First-principles data

According to rev-vdW-DF2, MoO2Br2 adsorbed on Si-terminated tetragonal MoSi2(112) precovered with 6.5 Br per nm² (1.24 nm² cell) (remark: the layer has a lower arrangement that the search missed; a rough estimate, and no saddle) has an energy cost of forcing the molecule through the layer, with respect to the gas of 0.29 eV.

According to G0W0@ωB97X-D3(BJ)//ωB97X-D3(BJ), gaseous MeNH2 (name: methylamine) (remark: not checked against measurements) has an ionization energy of occupied level 6, counted from the highest, degenerate levels grouped of 22.1 eV and an ionization energy of occupied level 7, counted from the highest, degenerate levels grouped of 27.9 eV.

At the rev-vdW-DF2 level, an ordered monolayer of the carboxylic acid C8H8O2 (R-COOH → RCOO* + H*, R = benzyl, H* on a surface anion) on alpha-phase Al2O3 with a clean exposed (0001) plane (5.11 × 10¹⁴ molecules/cm², 2 per cell) (remark: this kind of calculation missed its lab check; such changes were mostly too negative; includes a rearrangement of the surface) shows a work function shift ΔΦ on coating (vacuum-level step, excluding band bending) of -0.81 eV.

According to r2SCAN ΔSCF on HSE06 geometries, a C atom (bonded to 4 Si at 1.86 to 1.92 Å; 2.4 Å from the defect's centre; 3.3 Å into the 4H-SiC from the interface at the C face (000-1) of 4H-SiC) at interstitial H (charge -1; 2.1 Å into the 4H-SiC from the interface at the C face (000-1) of 4H-SiC) in a stack of nitrided 4H-SiC/SiO2 stack with (0001) and (000-1) interfaces (remark: atoms' shifts narrowly missed their lab check; one small model of the interface) has a C 1s chemical shift relative to the same atom in the absence of the defect of -0.71 eV.

According to r2SCAN, an In atom (bonded to 4 O; to 5 O without the defect; 2.41 Å from the defect) at an O vacancy with one H 2.2 Å away (charge -1; as H on metal; the missing O was bonded to 2 In and 1 Zn; the metals nearest to the vacant site are In at 1.6 Å, Zn at 1.7 Å, In at 2.4 Å, Ga at 3.3 Å and In at 3.5 Å) in amorphous In-Ga-Zn oxide (In:Ga:Zn = 3:1:1) (remark: such values missed their lab check, which had only other elements; a learned potential made the glass; it may ionize in a larger cell; metals trap two of the electrons, and in HSE06 such forms are almost never as stable as charge +1) has an indium-115 quadrupolar coupling C_Q of 362 MHz and a quadrupolar asymmetry of 0.33.

At the HSE06 level, Ni in an interstitial position (Ni_i) in ordered Sc0.125Al0.875N in Cm, No. 8 (ordered phase of the alloy) (remark: a lower state may be missing; less sure for a partly filled d or f shell; a charge may not be stable; the host's gap may be too narrow; this method missed its lab check) shows a transition level ε(-2/-1) measured down from the CBM of 0.04 eV.

According to r2SCAN, the N-F pair (N_Ge–F_i) in diamond-cubic Ge in Fd-3m, No. 227 (at the measured lattice, charge 0, C1 but nearly Cs symmetry, local vibrational mode: the highest of 4, mainly a stretch of Ge-F) (remark: the structure may be metastable in r2SCAN) has a wave number within the harmonic approximation of 622 1/cm, a harmonic mode frequency ω (64-site supercell, Brillouin zone sampled at one point) of 623 1/cm and a harmonic wavenumber after ¹⁴N → ¹⁵N isotopic substitution at the defect N atom of 620 1/cm.

At the r2SCAN-D4//ωB97X-D3(BJ) level, the gas-phase metathesis reaction Sn(N(CH3)2)4 + Al(CH3)3 ⟶ Sn(N(CH3)2)3(CH3) + Al(N(CH3)2)(CH3)2 (remark: not checked against measurements) shows an activation enthalpy ΔH‡ at 298 K for the singlet pathway from isolated reactants of -58.7 kJ/mol.